Simulation summary

## monoclinic Sr2Sn2As3Cl3 (space group Cm), -2.25% (100) biaxial strain, out-of-plane dimension fixed
rev-vdW-DF2 results
avg. NN distance rNN: 2.809 Å
min. Sr–1NN distance: 2.808 Å
longest Sr bond length in the first coordination shell: 3.245 Å

## hexagonal K-Ni-In compound KNi2In9 (space group P6/mmm), +2% (11-20) biaxial strain, out-of-plane dimension fixed
GGA-PBEsol results
avg. NN distance rNN: 2.821 Å
min. K–1NN distance: 3.860 Å
longest K bond length in the first coordination shell: 4.414 Å

## trigonal manganese platinum nickel antimonide Mn3PtNi2Sb3 (space group P3m1), -3% (0001) biaxial strain, out-of-plane dimension fixed
GGA-PBEsol results
avg. NN distance rNN: 2.481 Å
min. Mn–1NN distance: 2.467 Å
longest Mn bond length in the first coordination shell: 2.873 Å

## YAH (yttrium orthoaluminate), +4.5% (11-20) biaxial strain, out-of-plane dimension fixed
GGA-PBE results
avg. NN distance rNN: 2.000 Å
min. O–1NN distance: 1.891 Å
longest O bond length in the first coordination shell: 2.141 Å

## monoclinic manganese bismuth telluride MnBiTe3 (space group C2/m), sheared by +4.5% between the [001] and [010] axes
rev-vdW-DF2 results
avg. NN distance rNN: 2.756 Å
min. Bi–1NN distance: 3.062 Å
longest Bi bond length in the first coordination shell: 3.106 Å

## TaNO (space group C2/m), +2.25% uniaxial strain along [010], other dimensions held
GGA-PBEsol results
avg. NN distance rNN: 1.963 Å
min. N–1NN distance: 1.924 Å
longest N bond length in the first coordination shell: 2.198 Å

## ZrSeTe, sheet
GGA-PBE results
avg. NN distance rNN: 2.762 Å
z_max − z_min of the atomic positions: 3.661 Å
a-axis length: 3.889 Å
unit cell dimension b: 6.741 Å
mean distance between the zirconium site and the 8 closest atoms: 3.055 Å

## cubic zinc hafnium fluoride ZnHfF6 (space group Fm-3m), -3.6% (110) biaxial strain, out-of-plane dimension fixed
GGA-PBE results
avg. NN distance rNN: 1.973 Å
min. Zn–1NN distance: 1.943 Å
longest Zn bond length in the first coordination shell: 2.002 Å

## orthorhombic zirconium platinum silicide ZrPtSi2 (space group Pmn2_1), +2.4% (010) biaxial strain, out-of-plane dimension fixed
GGA-PBE results
avg. NN distance rNN: 2.628 Å
min. Zr–1NN distance: 2.841 Å
longest Zr bond length in the first coordination shell: 3.620 Å

## orthorhombic hafnium titanium tin oxide Hf2TiSnO8 (space group Immm), ε = +1.5% along [010], all other strain components zero
GGA-PBEsol results
avg. NN distance rNN: 2.021 Å
min. Hf–1NN distance: 2.072 Å
longest Hf bond length in the first coordination shell: 2.086 Å

## monoclinic indium phosphide In2P3 (space group C2/m), lattice parameters set to Au2P3 values
GGA-PBEsol results
avg. NN distance rNN: 2.306 Å
mean distance between the indium site and the 2 closest atoms: 2.547 Å

## tetragonal Cd4SnSiO8 (space group I-4), ε = +1.5% along [001], all other strain components zero
GGA-PBEsol results
avg. NN distance rNN: 1.919 Å
min. Si–1NN distance: 1.659 Å
longest Si bond length in the first coordination shell: 1.659 Å

## rhombohedral magnesium mercury selenide MgHgSe2 (space group R3m), +2% (10-10) biaxial strain, out-of-plane dimension fixed
DFT-LDA results
avg. NN distance rNN: 2.605 Å
min. Hg–1NN distance: 2.650 Å
longest Hg bond length in the first coordination shell: 2.666 Å

## W3Se5S, sheet, in-plane strain: +2%, biaxial
GGA-PBEsol results
avg. NN distance rNN: 2.480 Å
z_max − z_min of the atomic positions: 3.353 Å
min. S–1NN distance: 2.408 Å
longest S bond length in the first coordination shell: 2.408 Å

## rhombohedral Pt-Co-Pd compound PtCoPd6 (space group R-3m), lattice parameters set to PtCoNi6 values
GGA-PBEsol results
avg. NN distance rNN: 2.390 Å
mean distance between the palladium site and the 14 closest atoms: 2.601 Å

## B2 ErZn (space group Pm-3m), ε = +2% along [110], all other strain components zero
GGA-PBEsol results
avg. NN distance rNN: 3.037 Å
min. Er–1NN distance: 3.037 Å
longest Er bond length in the first coordination shell: 3.077 Å

## trigonal gold bismuth sulfide AuBiS2 (space group P3m1)
GGA-PBEsol results
avg. NN distance rNN: 2.575 Å
c-axis lattice parameter: 6.920 Å
first-shell ⟨d⟩ at the S site: 2.615 Å

## SnGe2Se3 (space group Cm), +4.5% shear strain between [001] and [010]
GGA-PBEsol results
avg. NN distance rNN: 2.671 Å
min. Ge–1NN distance: 2.623 Å
longest Ge bond length in the first coordination shell: 3.159 Å

## trigonal Ge6Si5C (space group P3m1), -2.4% (11-20) biaxial strain, out-of-plane dimension fixed
GGA-PBEsol results
avg. NN distance rNN: 2.252 Å
min. C–1NN distance: 1.986 Å
longest C bond length in the first coordination shell: 2.244 Å

## β-GaAlO3, sheared by +3.6% between the [010] and [001] axes
GGA-PBEsol results
avg. NN distance rNN: 1.805 Å
min. Ga–1NN distance: 1.923 Å
longest Ga bond length in the first coordination shell: 2.121 Å

## orthorhombic Sc-Mn-Co compound ScMnCo (space group Imma), sheared by +2.25% between the [010] and [001] axes
GGA-PBEsol results
remark: not the ground state
avg. NN distance rNN: 2.475 Å
min. Mn–1NN distance: 2.276 Å
longest Mn bond length in the first coordination shell: 2.446 Å

## orthorhombic titanium dioxide (TiO2) (space group Pnma), +3% (001) biaxial strain, out-of-plane dimension fixed
GGA-PBE results
avg. NN distance rNN: 1.896 Å
min. Ti–1NN distance: 1.846 Å
longest Ti bond length in the first coordination shell: 2.004 Å

## rhombohedral Al4P3As (space group R3m), ε = +1% along [11-20], all other strain components zero
GGA-PBEsol results
avg. NN distance rNN: 2.382 Å
min. Al–1NN distance: 2.373 Å
longest Al bond length in the first coordination shell: 2.459 Å

## rhombohedral potassium scandium oxide KScO2 (space group R-3m), ε = +3% along [1-100], all other strain components zero
GGA-PBEsol results
avg. NN distance rNN: 2.290 Å
min. O–1NN distance: 2.151 Å
longest O bond length in the first coordination shell: 2.191 Å

## scheelite-type hafnium germanate, sheared by +2.25% between the [100] and [001] axes
r2SCAN meta-GGA results
avg. NN distance rNN: 1.831 Å
min. Hf–1NN distance: 2.114 Å
longest Hf bond length in the first coordination shell: 2.279 Å

## rhombohedral Sb2SeTe2 (space group R-3m), lattice parameters set to Ga2SeTe2 values
PBE+D3(BJ) results
avg. NN distance rNN: 2.836 Å
mean distance between the antimony site and the 6 closest atoms: 2.842 Å

## HfTiN (space group Cmmm), -1.5% uniaxial strain along [100], other dimensions held
r2SCAN meta-GGA results
avg. NN distance rNN: 2.116 Å
min. N–1NN distance: 2.081 Å
longest N bond length in the first coordination shell: 2.219 Å

## orthorhombic cadmium indium nitride Cd2InN (space group Cmcm), lattice parameters set to Zn2InN values
GGA-PBE results
avg. NN distance rNN: 2.285 Å
mean distance between the cadmium site and the 2 closest atoms: 2.129 Å

## Hf4S3Te3Se2, sheet, in-plane strain: -2%, biaxial
GGA-PBE results
avg. NN distance rNN: 2.640 Å
z_max − z_min of the atomic positions: 4.029 Å
min. Te–1NN distance: 2.871 Å
longest Te bond length in the first coordination shell: 2.913 Å

## RbAu5 (space group P6/mmm), on the lattice of BaAu5
DFT-LDA results
avg. NN distance rNN: 2.854 Å
mean distance between the rubidium site and the 18 closest atoms: 3.500 Å

## monoclinic HfZrGe2O8 (space group P2), sheared by +3.38% between the [010] and [001] axes
r2SCAN meta-GGA results
avg. NN distance rNN: 1.913 Å
min. Hf–1NN distance: 2.014 Å
longest Hf bond length in the first coordination shell: 2.203 Å

## rhombohedral Hg2SSe (space group R3m), lattice parameters set to Pb2SSe values
DFT-LDA results
avg. NN distance rNN: 2.496 Å
mean distance between the mercury site and the 6 closest atoms: 3.131 Å